Computed values

Task: estimate the r²SCAN result for BeW<sub>2</sub>O<sub>7</sub> (space group Pnn2).
Answer: ΔH<sub>f</sub> -2.35 eV per atom